## α-AlF3, (11-20) surface, reaction Al(CO)* + CO(g) → Al(CO)2* at a top Al atom (originally bonded to 5 F), periodic surface cell, 1.39 nm² in area
RPBE//r²SCAN+rVV10 results
remark: not checked against measurements; a state may be metastable
reaction energy for uptake of the ligand: 0.63 eV

## diffusion of the interstitial H along the coincidence interface of NiAl(110) with Ta-terminated WC-type TaN(0001), matched at 13:20 surface cells, rotated by 16.1°, TaN strained by 1.5% and -0.6%
r²SCAN results
remark: this method missed its lab check; an idealized interface
energy change on moving the defect from bulk NiAl to the boundary (negative if energetically favourable): -0.89 eV

## α-cristobalite SiO2(101) with 4.9 single silanols per nm², reaction OH* + tBuOH → OtBu* + H2O (surface group's replacement), 1.63 nm² cell
RPBE//r²SCAN+rVV10 results
remark: not checked against measurements
activation energy E_a measured from the adsorbed state: 1.99 eV
ΔE‡ relative to separated reactants: 1.65 eV
reverse activation barrier E_a,r with respect to the adsorbed products: 1.60 eV

## non-crystalline Si3N4 with surface concentrations [NH2] = 4.3 nm⁻² and [NH] = 4.3 nm⁻², etch step (*N)SiF3 + HCl(g) → *NH + SiClF3(g) (HCl breaking the last Si-N back bond; once the site has reacted with 2 HF), Si site, reactant r(Si-F) = 1.57, 1.58, 1.59 Å and r(Si-N) = 1.68 Å, rupture of the 1.68 Å bond, A_cell = 1.16 nm²
r²SCAN+rVV10 results
remark: its edge-sharing tetrahedra may be unusually reactive; one patch of a glass that a learned potential made; one site of one small amorphous model; the reference surface relaxed to a lower form; the surface is metastable, as it has a lower form
final-state length of the newly formed N–H bond: 1.02 angstrom

## acetic acid adsorbed on bare amorphous Al2O3, coverage 0.90 per nm², intact
r²SCAN+rVV10 results
remark: not checked against measurements; one small patch, and a learned potential made the glass; at best metastable, as a reacted form is lower in r2SCAN+rVV10
adsorption energy (negative if bound): -1.95 eV

## hydroxylated m-HfO2(-111) with 2.3 terminal OH, 2.3 bridging OH and 2.3 H2O per nm², surface Hf atom (bonded to 6 O, and to Cl of the adsorbate; 1.9 Å below the adsorbate-free surface's top heavy atom; one of 2 alike) beside reacted Si2Cl6 (split into Cl4Si2 (on O) and 2 × Cl (on Hf)), coverage = 0.76/nm2
PBEsol ΔSCF on r²SCAN+rVV10 geometries results
remark: its lab check passed, but had no case like this; other products may be lower; less sure for a transition metal in a compound
Hf 4f7/2 BE shift from the substrate signal: 0.09 eV

## amorphous ternary oxide containing indium and gallium in a mole ratio of 1 to 1, O atom (bonded to 2 In and 1 Ga; to 3 In and 1 Ga without the defect; 3.72 Å from the defect) at an O vacancy (charge +2; the missing O was bonded to 3 In and 1 Ga; nearest metals In at 2.0 Å, In at 2.1 Å, Ga at 2.3 Å, In at 2.5 Å and Ga at 3.3 Å)
r²SCAN results
remark: not checked against measurements; a learned potential made the glass; without the cell's charged background, about 0.2 eV higher per unit of positive charge; with the core hole its sign may differ
O 1s XPS binding energy shift (initial-state approximation) referenced to the mean of all O sites in the defect-free film: 0.07 eV
change in the atom's initial-state O 1s binding energy on introducing the defect: 0.33 eV

## substitutional In on an Al site near the amorphous Al2O3/amorphous InGa3Zn2O8 interface, within a-Al2O3, 2.3 Å beyond interface 2, first shell of 4 O
HSE06 results
remark: one site in one model
total spin moment in charge state +2: 0.00 Bohr magnetons
shortest interatomic distance from the In atom to a bonded neighbour, O, charge state +2: 2.017 angstrom
IAO atomic charge of In for the defect in charge state +2: 1.33 e

## the aqueous equilibrium [Rh(H2O)6]³⁺ + C3H2O4²⁻ ⇌ [Rh(C3H2O4)(H2O)4]⁺ + 2 H2O, ligand, in any protonation state: malonate
ωB97M-V/SMD//B3LYP-D4 with no outer waters results
remark: this method missed its lab check; the method's mean absolute error on like measurements is 9.3 log units
lg K for complex formation at 25 °C: 28.2
Δ_rG° at 25 °C: -161.0 kJ mol⁻¹

## neutral aqueous hydrolysis of Sc(OH)F(H2O)–OSc(OH)2(H2O) (a cluster mimicking Sc2O3) at the Sc–O bond, hydrolysis in pure H₂O, 3 explicit waters in addition to the reactants
r²SCAN-D4/SMD//B3LYP-D4 results
remark: this method missed its lab check; the metal has fewer neighbors than in many solids, so may react far more easily than its film; the metal may hold too few waters; ωB97M-V's barriers on metals are below measured ones; forms with a further bridge, which can be much lower, were left out
ΔG‡ at 25 °C (maximum rise in G from the reactants or any prior minimum): 33.9 kJ mol⁻¹
per-bond log10 TST rate (rate in s⁻¹) in water alone at T = 25 °C: 6.8

## additional F atom in a-TiN, average over simulation cells, zero-point energy not included
RPBE on rescaled r²SCAN geometries results
remark: not checked against measurements; the glass itself settled at a site, which makes this unsure; a most stable site has a host atom moved to another place, and a lower one may have been missed; a cell of the glass isn't fully settled; a learned potential made the glass
solution energy per atom at the most stable site relative to F2 gas: -4.31 eV

## amorphous Ga2O3, O atom (bonded to 3 Ga; 2.65 Å from the defect) (the higher in shift of 2 such) at an O vacancy holding one H (charge +1; as H on metal; the missing O was bonded to 3 Ga; nearest metals Ga at 1.9 Å, Ga at 1.9 Å, Ga at 2.2 Å, Ga at 3.2 Å and Ga at 3.4 Å)
r²SCAN results
remark: not checked against measurements; a learned potential made the glass; without the cell's charged background, about 0.2 eV higher per unit of positive charge; with the core hole its sign may differ
O 1s XPS binding energy shift (initial-state approximation) referenced to the mean of all O sites in the defect-free film: 0.65 eV
change in the atom's initial-state O 1s binding energy on introducing the defect: 0.58 eV

## Ge-doped BP (F-43m, 6.25% of B sites substituted, 2.7×10²¹ cm⁻³), non-SOC calculation, ordered array of neutral impurities, host at its undoped r2SCAN lattice constants
TASK on r²SCAN geometries results
remark: not checked against measurements
doping-induced valence band edge shift (aligned at the host cores): -0.041 eV
band-unfolding weight of the VBM state: 97 %
Ge character of the VBM: 4.1 %
shift of the conduction band minimum on doping, referenced to the host atomic cores: -0.248 eV
band-unfolding weight of the CBM state: 91 %
projection of the CBM state onto Ge: 8.6 %

## h-BN [P63/mmc], N_B–Be_B center, at the measured lattice, charge 0, spin 1/2, about Cs symmetry, nucleus: N with 3 N at 1.34 to 1.40 Å, part of the defect and with the most spin
HSE06 results
smallest-magnitude principal value of the ¹⁴N hyperfine tensor: 5.25 MHz
intermediate-magnitude principal value of the ¹⁴N hyperfine tensor: 5.34 MHz
A(¹⁴N) principal value (largest in magnitude): 99.5 MHz
core contribution to A_iso(¹⁴N): -32.7 MHz

## wurtzite ZnO, Ru_Zn center, charge state +2, free-carrier scattering neglected, directionally averaged
r²SCAN + T-matrix and Boltzmann transport results
remark: this method missed its lab check on dopants that give free carriers; the defect's scattering is probably a little low
critical defect density n_c for a 10% loss of lattice thermal conductivity (LTC) at 300 K: 7.6e+18 per cm³
critical defect density n_c for a 50% loss of lattice thermal conductivity (LTC) at 300 K: 1.4e+20 per cm³

## zinc-blende AlAs, Va_Al–Te_As center, charge -2, atom: Te with 3 Al at 2.63 Å, part of the defect
PBEsol ΔSCF on r²SCAN geometries results
remark: such values missed their lab check, which had only other elements; one k-point can split like atoms by about 0.3 eV
Te 3d core-level binding energy shift relative to substitutional Te on the As site in charge state +1: -1.44 eV

## a-InGaZnO (In:Ga:Zn = 1:3:6), O atom (bonded to 2 Ga and 1 Zn at 1.82 to 1.97 Å), melt-quench model no. 6, without defects
LAK on r²SCAN geometries results
remark: such values missed their lab check; a learned potential made the glass
¹⁷O quadrupole coupling C_Q (eQV_zz/h): 3.97 MHz

## amorphous Ga-Zn oxide (Ga:Zn = 1:1), O atom (bonded to 2 Ga and 1 Zn; to 2 Ga and 2 Zn without the defect; 3.25 Å from the defect) at an O vacancy (charge 0; the missing O was bonded to 4 Zn; nearest metals Zn at 1.8 Å, Zn at 1.8 Å, Zn at 1.9 Å, Zn at 3.0 Å and Ga at 3.3 Å)
r²SCAN results
remark: not checked against measurements; a learned potential made the glass; with the core hole its sign may differ
O 1s XPS binding energy shift (initial-state approximation) referenced to the mean of all O sites in the defect-free film: -0.47 eV
change in the atom's initial-state O 1s binding energy on introducing the defect: -0.36 eV

## cubic Co [Fm-3m], {100}-microfaceted close-packed step (A step) on the (111) surface, vicinal model: unreconstructed (557), single-height steps, terrace width = 12.0 Å
LDA on rescaled PBEsol geometries results
remark: the same calculation in r2SCAN+rVV10 missed its lab check
ledge formation energy per edge repeat unit: 564 meV
E_step per unit length: 232.9 meV/Å

## Si(111):H with one H on every top-layer Si atom, after uptake of 2.6 HCl per nm², periodic surface cell, 1.15 nm² in area
r²SCAN+rVV10 results
remark: a rebuilt layer, which a real surface needn't reach; this method missed its lab check on level shifts
valence band edge of the top half of the slab, referenced to the vacuum level: -5.33 eV
CBM of the slab's upper half vs. vacuum: -3.94 eV

## initially bare InP(110), after adsorbing 2.0 O per nm², removal of one surface atom as In(g), 1.47 nm² cell
HSE06//r²SCAN+rVV10 results
remark: not checked against measurements; a rebuilt layer, which a real surface needn't reach; an upper bound
energy cost of removal at the easiest site found, with any ligands abstracted from the surface: 5.11 eV

## a-InGaZnO (In:Ga:Zn = 1:4:1), Zn atom (neighbours O at 2.00, 2.01 and 2.06 Å; H at 1.64 Å; nearest metal Ga at 2.74 Å; 1.64 Å from the defect) at interstitial H (charge -1; as H on metal; nearest metals Zn at 1.6 Å, Ga at 1.8 Å, Ga at 2.4 Å, Ga at 2.8 Å and Ga at 2.9 Å)
HSE06 on r²SCAN geometries results
remark: such values missed their lab check; a learned potential made the glass; usually not the lowest form at this charge; includes a lasting rearrangement of the glass; the sign means little, as η is near 1
⁶⁷Zn quadrupole coupling C_Q (eQV_zz/h): -24.3 MHz
asymmetry η_Q of the quadrupole coupling tensor: 0.96

## cubic W [Im-3m], [010] step on the (100) surface, vicinal (901), 14.2 Å terraces, step height 1 ML, no reconstruction, W site with CN = 8 for r_cut = 3.28 Å
PBEsol results
atomic shift from the bulk-truncated position perpendicular to the vicinal plane (positive toward the vacuum): -0.20 angstrom
mean bond strain with respect to the bulk crystal: -3.0 %
centre of the occupied d band (ε_d − E_F): -2.17 eV

## β-phase ZrF4(-111), reaction Zr* + 4 F* + 3 H(Me2amd)(g) → Zr vacancy + ZrF(Me2amd)3(g) + 3 HF(g) (Me2amd = N,N'-dimethylacetamidinate) at a top Zr atom (originally bonded to 6 F), periodic surface cell, 1.80 nm² in area
rev-vdW-DF2//r²SCAN+rVV10 results
remark: r2SCAN+rVV10 missed its lab check on which materials etch
total reaction energy per atom removed: 3.50 eV

## Ni(111) (clean surface), ordered monolayer of the phosphonic acid C11H26NO3P (R-PO(OH)2 → RPO3H* + ½ H2, R = 11-aminoundecyl), 3.21 molecules/nm², 1 per cell
r²SCAN+rVV10 on rev-vdW-DF2 geometries results
remark: not checked against measurements; uncertain by about 0.2 μB
coating-induced spin moment change of the ferromagnetic slab: 0.1 μB per molecule

## clean MgO(100) slab, C atom (in a molecule with no bond to the surface; bonded to H, 2 C and Ru; one of 8 alike) of intact adsorbed Ru(EtCp)2, coverage = 0.71/nm2
HSE06 ΔSCF on r²SCAN+rVV10 geometries results
remark: not checked against measurements
core-level C 1s binding-energy shift (relative to C bonded to H, 2 C and Ru in gaseous Ru(EtCp)2, a mean over 8 such atoms): -0.64 eV

## interstitial O near the interface of amorphous HfO2 on amorphous InGaZn4O7, 1.0 Å into the amorphous InGaZn4O7 from interface 2, bonded to 2 O at charge +2, bonded to 2 Hf + 1 Zn at charge -2
HSE06 results
remark: one site in one model; this method missed its lab check
Fermi contact coupling of 17O at the atom carrying the most spin, charge state +1: -58.6 MHz

## aqueous conversion of [Ba(C2O4)(H2O)8] (tricapped trigonal prismatic, singlet, ligand bound by 1 carboxyl O) to [Ba(C2O4)(H2O)5] (pentagonal bipyramidal, singlet, ligand bound by 2 carboxyl O), balanced by liquid water; ligand, in any protonation state: oxalate
PBE0-D3(BJ)/SMD//B3LYP-D4 with no outer waters results
remark: not checked against measurements
ΔG° at 25 °C: -15.5 kJ mol⁻¹

## a-InGaZnO (In:Ga:Zn = 1:3:2), Ga atom (bonded to 4 O; 3.64 Å from the defect) at interstitial H (charge -1; as H on metal; nearest metals Zn at 1.6 Å, Ga at 1.9 Å, Ga at 2.7 Å, Zn at 2.7 Å and Zn at 3.6 Å)
r²SCAN results
remark: not checked against measurements; a learned potential made the glass; usually not the lowest form at this charge; without the cell's charged background, about 0.2 eV higher per unit of positive charge; with the core hole its sign may differ
Ga 1s XPS binding energy shift (initial-state approximation) referenced to the mean of all Ga sites in the defect-free film: -0.28 eV
change in the atom's initial-state Ga 1s binding energy on introducing the defect: -0.19 eV

## Hf0.5Zr0.5O2 in the polar orthorhombic Pca2_1 structure with La replacing 6.25% of the cations and O vacancies on 1.56% (compensating) and 1.56% (uncompensated) of the O sites, stress-free, one Hf15Zr15La2O62 SQS, homogeneous ferroelectric reversal, oxygen shifting across the cation planes via the Pbcm phase
r²SCAN+rVV10 results
remark: an electronic state is unsure
average displacement of the anions with respect to the cations: 0.680 angstrom
path-averaged effective charge of an anion: -2.24 e

## gas-phase DEA reaction Nb(CF3)Cl4 + e⁻ → Nb(CF3)Cl3 + Cl⁻
ωB97M-V//ωB97X-D3(BJ) results
remark: not checked against measurements
reaction threshold energy from thermochemistry at 0 K: -0.62 eV

## SiHCl3* dissociation to SiHCl2* + Cl* on the (10-12) face of Si-terminated NbSi2 carrying 3.9 N(CH3)2 per nm², slab area 1.53 × 10⁻¹⁴ cm² per cell
harmonic transition-state theory on RPBE//rev-vdW-DF2 results
remark: the surface itself rearranges; the layer rearranges into a higher form than its reference, and a lower one may exist; the barrier may be too low, as DFT didn't follow the whole path
log10 of the reverse rate constant in s⁻¹ at 300 °C, per site at unit coverages: 8.3